HfO2 [Pca21], C on O's site next to a vacancy of O, charge +1, spin 1/2, on the O site with 4 Hf at a mean 2.18 Å and the O site with 4 Hf at a mean 2.18 Å, about C1 symmetry, nucleus: Hf with 6 O at 1.99 to 2.84 Å and 1 C at 2.15 Å, 2.15 Å from the atom with the most spin by r2SCAN on HSE06 geometries (remark: this charge is never the stable one; the electron may be partly the host's own; the isotropic part lacks core polarization) => isotropic hyperfine coupling constant of ¹⁷⁷Hf -20.1 MHz, ¹⁷⁷Hf anisotropic hyperfine parameter b (A∥ = a + 2b) -0.62 MHz